First-principles data

r2SCAN gives BaMg2Cu [R3m, #160] a heat of formation of 0.02 eV/atom.